Simulation summary

Calculations on Ti2F3Br3 (space group Amm2, no. 38) with r2SCAN+D3(BJ) yield a heat of formation of -2.47 eV/atom.
Calculations on Al4P3As (space group P3m1) with PBEsol yield a lowest zone-centre optic mode frequency (negative when imaginary) of 64.99 1/cm, an orientationally averaged electronic relative permittivity εr,∞ of 8.686 and a n_avg (long-wavelength limit, mean over directions) of 2.947.
With HISS, we obtain for RhMg2Sr (space group R3m, no. 160) a DOS within ~0.2 eV of EF of 0.376 states/eV per atom and an average vF of 6.961 10⁵ m/s.
Calculations on a neutral missing fluorine atom (site 5 of 6) in a sheet of MnAs2F12 (supercell of 45 atoms) with PBEsol (remark: doubtful) yield an EA of 7.31 eV.